Within PBEsol, SrCaMoWO8 (I-4) (remark: doubtful: it includes the strain energy of another functional's geometry) is found to have a ΔH_mix relative to SrCaW2O8 (I-4) and SrCaMo2O8 (I-4) of -0.570 meV/atom.